Computed values

(101)-oriented alpha-cristobalite SiO2 with 4.9 Q3 Si-OH surface sites per nm², band of the Si-O stretch of OH bonded to Ga and Si (one mode per cell) at the reacting site before the step Ga-O-H* + HfCl4 → Ga-O-HfCl3* + HCl (earlier: GaMe3 binds at O-H and loses Me as CH4, then H2O replaces the grafted group's Me with OH, releasing CH4 (twice)), cell area 1.6 nm² by rev-vdW-DF2 (remark: not checked against measurements) => IR band intensity per simulation cell (electric field along the surface normal) 13 km/mol